When an ultrathin sheet of Hf2SnS4Se2 (Cm) (number of layers: 2) is calculated with mTASK (remark: doubtful), the ionization energy is 6.4 eV.
We ran HSEsol on a (11-20)-oriented KRhSe2 surface (P-3m1) (9.6 Å thick film) and found that its ionization energy is 4.1 eV.
When an ultrathin sheet of HBiSe2O6 is calculated with optB86b-vdW (remark: doubtful), the ionization energy is 6.3 eV.
When a (001)-oriented orthorhombic CsMnO4 surface (Pnma) (7.9 Å thick film) is calculated with HISS+SOC, the ionization energy is 9.0 eV.
When a (11-20)-oriented CaSn2Te3 surface (P-3m1) (11.1 Å thick film) is calculated with HISS, the ionization energy is 4.5 eV.
We ran HSE06+D3(BJ) on an ultrathin sheet of In2Ga4Te5Se (Cm) (number of layers: 2) (remark: doubtful) and found that its ionization energy is 5.4 eV.
When a (100)-oriented TlNbOF4 surface (C2) (4.6 Å thick film) is calculated with HLE16, the ionization energy is 10.1 eV.
When a (11-20)-oriented SrIn2P2 surface (R-3m) (8.2 Å thick film) is calculated with WC, the ionization energy is 3.3 eV.
We ran LDA on an ultrathin sheet of CoTeI (P2_1/m) (number of layers: 1) and found that its ionization energy is 5.1 eV.
When a (110)-oriented Tl2Cu2SnSe4 surface (Fmm2) (8.0 Å thick film) is calculated with HSE, the ionization energy is 5.9 eV.
We ran r²SCAN on a sheet of SnPtO4 and found that its ionization energy is 7.7 eV.
We ran sX-LDA on an ultrathin sheet of ScTaS4 (P2/m) (number of layers: 2) (remark: doubtful: this k-mesh is coarse for a metal) and found that its ionization energy is 6.6 eV.
When a (010)-oriented Ba2ZnSn surface (P2_1/m) (9.6 Å thick film) is calculated with GGA-PBEsol, the ionization energy is 1.6 eV.
When a (010)-oriented InGaPSb surface (Cm) (10.6 Å thick film) is calculated with HSE, the ionization energy is 5.2 eV.
We ran HSE12s on a (010)-oriented Bi3AsSe3 surface (P2_1/m) (4.2 Å thick film) and found that its ionization energy is 5.5 eV.
We ran GGA-PBEsol on a (101)-oriented La2Hf2O5Se2 surface (I4/mmm) (4.0 Å thick film) and found that its ionization energy is 5.0 eV.
We ran GGA-PBEsol on the (11-20) surface of SrLaAsS (R3m) (8.6 Å film) and found that its ionization energy is 3.7 eV.
We ran GAM on the (11-20) surface of Cd3Zn2S2Te3 (R3m) (8.5 Å film) and found that its ionization energy is 5.4 eV.
We ran HSE on a (010)-oriented InGa4AlSb6 surface (Cm) (6.5 Å thick film) and found that its ionization energy is 5.4 eV.
When a (11-20)-oriented RuTlF6 surface (R-3m) (11.6 Å thick film) is calculated with GGA-PBEsol, the ionization energy is 7.6 eV.
We ran GGA-PBEsol on a (11-20)-oriented Cd2STe surface (R3m) (8.7 Å thick film) and found that its ionization energy is 5.5 eV.
We ran GGA-PBEsol on a (001)-oriented MoSi2O6 surface (C2/c) (9.7 Å thick film) and found that its ionization energy is 7.0 eV.
We ran r²SCAN on the (010) surface of Rb2HOCl (P21/m) (6.6 Å film) and found that its ionization energy is 4.4 eV.
When a (11-20)-oriented MgZn2SSe2 surface (P3m1) (6.0 Å thick film) is calculated with GGA-PBEsol, the ionization energy is 5.8 eV.